Simulation summary

amorphous 2:1:3 indium-gallium-zinc oxide, Ga atom (bonded to 4 O; 2.44 Å from the defect) at interstitial H (charge +1; as a hydroxyl; nearest metals Zn at 2.4 Å, Ga at 2.4 Å, In at 2.4 Å, Zn at 2.6 Å and In at 2.7 Å) by DFT (r2SCAN) (remark: such values missed their lab check; a learned potential made the glass; includes a lasting rearrangement of the glass; the sign means little, as η is near 1) => ⁷¹Ga C_Q -16.6 MHz, η (EFG) 0.95
isolated In adatom at the B-type step (triangular microfacet) on Ru(0001) by transition-state theory on r2SCAN+rVV10 with PBEsol's prefactor (remark: this method missed its lab check on barriers; the slab's magnetism may be an artefact; only a scale, as the barrier is under 3 kT) => adatom jump rate per path on the terrace at 100 °C 8.9e+10 s⁻¹, adatom jump rate per path on the terrace at 250 °C 1.9e+11 s⁻¹, adatom jump rate per path on the terrace at 400 °C 2.9e+11 s⁻¹
the reaction HfCl4(g) + Si3H8(g) → HfSi(s) + 2 SiCl2(g) + 4 H2(g) by r2SCAN+rVV10//rev-vdW-DF2 (remark: this method missed its lab check, putting depositions too far uphill) => electronic energy change of the reaction, ΔE 3.89 eV, Gibbs reaction energy at 200 °C, all gases at 1 bar each 1.49 eV, Gibbs reaction energy at 300 °C, all gases at 1 bar each 1.04 eV, Gibbs reaction energy at 400 °C, all gases at 1 bar each 0.59 eV
CoH(PF3)4* → Co(PF3)4* + H* on Si-terminated CoSi2(111) with 6.1 Si/nm² preadsorbed, 1.49 nm² cell by optB88-vdW//rev-vdW-DF2 (remark: the same calculation in rev-vdW-DF2 missed its lab check on clean surfaces' barriers; the barrier may be too low, as DFT didn't follow the whole path; the clean surface's cell may differ in width) => ΔE_a,app (covered − clean), with gas-phase reference states -0.66 eV
I adsorbed on clean Ge(100)-p(2×2) with tilted dimers, 7.8 atoms/nm², 1.28 nm² cell by r2SCAN+rVV10 (remark: a rebuilt layer, which a real surface needn't reach) => mean net atomic charge (Bader) of added I with 1 Ge neighbours -0.30 e, average I-Ge distance for added I with 1 bonded Ge neighbors 2.551 Å
wurtzite GaN (space group P63mc), Mn on Ga's site next to Si on Ga's site, charge 0, spin 5/2, about Cs symmetry, nucleus: Mn with 4 N at 2.07 to 2.13 Å, part of the defect and with the most spin by DD-PBE0 on HSE06 geometries (remark: not checked against measurements) => ⁵⁵Mn quadrupole coupling constant C_Q 18.9 MHz
amorphous In-Ga-Zn oxide (In:Ga:Zn = 1:4:1), O atom (of those within 4 Å) whose 1s level changes most at interstitial H (charge -1) by HSE06 ΔSCF on r2SCAN geometries (remark: not checked against measurements; a learned potential made the glass; without the cell's charged background, about 0.2 eV higher per unit of positive charge; some sites include a lasting rearrangement of the glass; most sites probably have a lower form) => mean O 1s core-level binding-energy shift over 32 sites (relative to the O mean in the defect-free film) -0.43 eV, XPS binding-energy shift of O 1s from the oxygen average in the defect-free film (lowest value among 32 sites) -1.14 eV, O 1s chemical shift with respect to the average O 1s binding energy in the defect-free film, highest of 32 sites 0.44 eV, O 1s core-level binding energy shift relative to the O average in the defect-free film, averaged over the 6 sites bonded to 2 Ga and 1 Zn -0.57 eV, mean shift in O 1s core-electron binding energy (ΔCEBE) across the 4 sites whose first coordination shell is 3 Ga, measured from the O average in the defect-free film -0.04 eV, O 1s core-level binding energy shift relative to the O average in the defect-free film, averaged over the 3 sites bonded to 2 In and 1 Ga -0.48 eV
C-type Y2O3, Ge(Y)-H(i), charge -1, spin 1/2, on the Y site with 6 O at a mean 2.28 Å, about C1 symmetry, nucleus: O with 1 Ge at 1.92 Å and 3 Y at 2.23 to 2.39 Å, 1.92 Å from the atom with the most spin by r2SCAN on HSE06 geometries (remark: this charge is never the stable one) => quadrupolar coupling constant χ of oxygen-17 -2.27 MHz, atomic spin population (Voronoi partitioning) 0.057 electrons
Al0.25Ga0.75N(0001) with an overlayer of Al2O3, Ga atom (bonded to 3 N at 1.92 to 1.95 Å and 1 S at 2.26 Å; bonded to the added S; 1.7 Å into the Al0.25Ga0.75N from the interface at the N face (000-1) of Al0.25Ga0.75N) at an N dangling bond (backed by two Ga and one Al) with S in place of the N (charge 0; 0.6 Å into the Al0.25Ga0.75N from the interface at the N face (000-1) of Al0.25Ga0.75N) in a stack by PBEsol ΔSCF on HSE06 geometries (remark: atoms' shifts narrowly missed their lab check; one small model of the interface; the glass has partly ordered) => ΔBE(Ga 2p) vs. the interior average of defect-free Al0.25Ga0.75N 0.24 eV, initial-state contribution to the Ga 2p core-level shift relative to the mean line position inside defect-free Al0.25Ga0.75N 0.34 eV, Ga 2p CLS, final-state term (zero at the mean line inside defect-free Al0.25Ga0.75N) -0.10 eV
monoclinic ZrO2 (space group #14), Y(Zr)-H(i), charge +1, spin 1/2, about C1 symmetry, nucleus: Zr with 7 O at 2.06 to 2.31 Å, 2.13 Å from the atom with the most spin by DD-PBE0 on HSE06 geometries (remark: a lower, rearranged state exists; the sign means little, as η is near 1) => ⁹¹Zr quadrupole coupling constant C_Q -24.5 MHz
wurtzite-structure AlN containing 25 at.% strontium and 25 at.% germanium relative to total cations, stress-free, one quasi-random Al24Sr12Ge12N48 cell by DFT (r2SCAN) (remark: not checked against measurements) => a-axis lattice constant 3.349 Å, cell parameter c 5.268 Å
diffusion of the Si self-interstitial along the coincidence interface of B20 CoSi(001) with N-terminated TiN(111), matched at 6:15 surface cells, rotated by 0°, TiN strained by 1.5% and -2.4% by RPBE (remark: the same calculation in r2SCAN missed its lab check; an idealized interface; the defect's lowest form includes an antisite, and might come apart; not relaxed in its magnetic state; the interface was relaxed in a higher electronic state) => migration activation energy E_a,m parallel to [100] 1.50 eV
indium gallium oxide (amorphous, 3 In per 1 Ga), In atom (bonded to 6 O at 2.09 to 2.38 Å) (the higher in coupling of 2 such), defect-free, quenched sample 8 by r2SCAN with semicore states (remark: such values missed their lab check, which had only other elements; a learned potential made the glass) => ¹¹⁵In NMR quadrupolar coupling parameter C_Q -157 MHz
indium zinc oxide (amorphous, 1 In per 3 Zn), Zn atom (neighbours O at 1.97, 1.99 and 2.03 Å; H at 1.59 Å; nearest metal Zn at 2.75 Å; 1.59 Å from the defect) at an O vacancy with one H 3.9 Å away (charge -1; as H on metal; the missing O was bonded to 1 In and 3 Zn; the metals nearest to the vacant site are Zn at 1.5 Å, Zn at 1.7 Å, Zn at 1.8 Å, Zn at 2.6 Å and Zn at 2.9 Å) by DFT (r2SCAN) (remark: such values missed their lab check; a learned potential made the glass; metals trap two of the electrons, and in HSE06 such forms are almost never as stable as charge +1) => electric quadrupole interaction constant C_Q(⁶⁷Zn) -22.9 MHz, η (EFG) 0.17
rock-salt MgO with 2 Hf for Mg and 2 Mg vacancies per 16 formula units, lowest arrangement found, stress-free, space group C2/m, pseudocubic axes a ≤ b ≤ c by PBEsol on r2SCAN+rVV10 geometries (remark: not checked against measurements) => average BEC of Mg along a 2.01 e, average Z*_bb(Mg) 2.02 e, site-averaged BEC of Mg along c 2.02 e, average BEC of Hf along a 4.72 e, average Z*_bb(Hf) 4.45 e, site-averaged BEC of Hf along c 4.45 e
Cl occupying the oxygen site in amorphous 1:3:2 In-Ga-Zn oxide, at an O site originally bonded to Ga at 1.85 Å, In at 2.09 Å, In at 2.09 Å by hybrid DFT (HSE06) (remark: a learned potential made the glass; not checked against measurements; one site in one model) => O-vacancy filling reaction energy vs. ½Cl2 (q_empty = 0, q_filled = +1, E_F at CBM, favorable below zero) -0.86 eV
bare α-Al2O3(1-102) slab, ordered monolayer of the alcohol C8H18O (R-OH → RO* + H*, R = octyl, H* on a surface anion) by r2SCAN+rVV10 on rev-vdW-DF2 geometries (remark: not checked against measurements; a small difference, which magnifies errors) => ΔE_rxn per additional molecule for a coverage change from 2.74 to 4.11 nm⁻² (exothermic if negative) -2.8 eV
hexagonal La2O3, Y(La)-O(i), charge 0, on the O site with 6 La at 2.73 Å by DFT (r2SCAN) (remark: such values missed their lab check) => initial-state chemical shift of the oxygen 1s binding energy for one atom 1.2 Å from the centre of the defect, referenced to the perfect lattice 2.35 eV, initial-state chemical shift of the oxygen 1s binding energy for one atom 2.1 Å from the centre of the defect, referenced to the perfect lattice -0.06 eV, initial-state O 1s core-level binding-energy shift relative to the perfect crystal (single atom 2.4 Å from the defect center, lower value of the 2 inequivalent sites at that distance) -0.03 eV, O 1s BE shift vs. defect-free bulk in the initial-state approximation (single atom 2.4 Å from the defect centre, higher-valued of 2 environments at this distance) 2.42 eV, initial-state chemical shift of the oxygen 1s binding energy for one atom 2.7 Å from the centre of the defect, referenced to the perfect lattice -0.02 eV, initial-state chemical shift of the oxygen 1s binding energy for one atom 3.1 Å from the centre of the defect, referenced to the perfect lattice 0.03 eV
HfO2 (space group Pca21), Mg on Hf's site next to Ti on Hf's site, in its lowest form at each charge by DD-r2SCAN (remark: not checked against measurements) => relaxation volume for q = -2, E_F at the VBM -1.2 Å3, V_rel (q = -2, E_F = CBM) -4.8 Å3, linear strain dependence of the formation energy under in-plane biaxial tension on (001), defect charge -2, Fermi level pinned at the valence band edge 58 meV/%, ∂E_form/∂ε for [100] uniaxial loading with free lateral relaxation, tensile strain positive, charge -2, Fermi energy at the VBM 39 meV/%
gaseous Zn(OMe), name: methoxozinc by G0W0@ωB97X-D3(BJ)//ωB97X-D3(BJ) (remark: not checked against measurements) => electron binding energy of occupied level 1, numbered downward from the highest with degenerate levels taken together 8.5 eV, electron binding energy of occupied level 2, numbered downward from the highest with degenerate levels taken together 9.8 eV, electron binding energy of occupied level 3, numbered downward from the highest with degenerate levels taken together 10.0 eV, electron binding energy of occupied level 4, numbered downward from the highest with degenerate levels taken together 10.6 eV, electron binding energy of occupied level 5, numbered downward from the highest with degenerate levels taken together 14.0 eV, electron binding energy of occupied level 6, numbered downward from the highest with degenerate levels taken together 14.9 eV
amorphous 3:2:1 indium-gallium-zinc oxide, O atom (bonded to 2 In, 1 Ga and 1 Zn; 2.75 Å from the defect) at an O vacancy holding one H (charge -1; as H on metal; the missing O was bonded to 2 In, 1 Ga and 1 Zn; nearest metals Ga at 1.6 Å, In at 2.1 Å, In at 2.2 Å, Zn at 2.9 Å and Zn at 3.0 Å) by DFT (r2SCAN) (remark: such values missed their lab check; a learned potential made the glass; it may ionize in a larger cell; metals trap two of the electrons, and in HSE06 such forms are almost never as stable as charge +1) => ¹⁷O NMR quadrupolar coupling parameter C_Q -3.82 MHz, η (EFG) 0.38
zinc-blende GeSi (space group F-43m), interstitial N, ordered model, charge +1, no free-carrier scattering, 1e20 defects/cm³ by r2SCAN + T-matrix and Boltzmann transport (remark: this method missed its lab check on dopants that give free carriers; rough, as its electronic state depends on the k-points; the real, disordered material conducts heat much less well) => lattice contribution to thermal conductivity at 300 K including boundary scattering with L_b = 20 nm 7.77 W/m-K, lattice contribution to thermal conductivity at 300 K including boundary scattering with L_b = 100 nm 15.5 W/m-K, lattice contribution to thermal conductivity at 300 K including boundary scattering with L_b = 1000 nm 24.7 W/m-K
adsorbed cyclo[CH2CH2CH2CH2CH2CH2] on TiSi2(131) in the C54 structure with Si/Ti termination (lattice axes ordered a < b < c) by r2SCAN+rVV10//rev-vdW-DF2 (remark: the same calculation in rev-vdW-DF2 missed its lab check) => adsorption energy ΔE_ads (exothermic negative) -0.87 eV, energy of formation from CH4(g) and H2(g) 3.47 eV
V_O+NH near the interface of amorphous La2O3 on amorphous SiO2, 0.5 Å into the amorphous La2O3 from interface 1 by HISS (remark: one site in one model; shallow levels aren't counted; the passivant doesn't stay bonded at the defect; includes a wider rearrangement of the stack; a more oxidized form may be more stable; its depth differs with its charge) => stable charge state at the VBM of amorphous La2O3 6 e, stable charge state at the CBM of amorphous La2O3 -2 e